DFT results

With PBEsol ΔSCF on r²SCAN+rVV10 geometries, we obtain for a C atom (in a molecule with no bond to the surface; bonded to 2 H, O and C; one of 4 alike) of intact adsorbed Si(OEt)4 on amorphous SiO2 with 4.1 Si-CH3 per nm² (coverage 0.69 per nm²) (remark: its lab check passed, but had no case like this; one small patch, and a learned potential made the glass) a core-level C 1s binding energy (from the vacuum level of the adsorbate-free surface, calibrated to one measured line) of 290.92 eV.

With RPBE ΔSCF on r²SCAN+rVV10 geometries, we obtain for a C atom (bonded to 2 H, N and C; C-N 1.48 Å, C-C 1.54 Å) of intact adsorbed trimethyl(pyrrolidino)silane on 0.25 ML O(hcp)/Ru(0001)-(2×2) (surface concentration Γ = 0.99 nm⁻²) (remark: its lab check passed, but had no case like this; the hole is probably overscreened in this small cell) a core-level C 1s binding energy (from the Fermi level, calibrated to one measured line) of 285.50 eV.

With HSE06 ΔSCF on r²SCAN+rVV10 geometries, we obtain for a C atom (bonded to O and Co; one of 2 alike) of intact adsorbed CoCp(CO)2 on amorphous Al2O3 with 7.2 OH per nm² (coverage 0.90 per nm²) (remark: its lab check passed, but had no case like this; one small patch, and a learned potential made the glass; the surface is metastable, as it has a lower form) a core-level C 1s binding energy (from the vacuum level of the adsorbate-free surface, calibrated to one measured line) of 293.35 eV.